Calculated properties

Rb3IrO4 (I4/mmm), Cl_O, 25% Cl doping by HISS (remark: doubtful) → calculated largest spacing between adjacent energy levels near the Fermi level 3.290 eV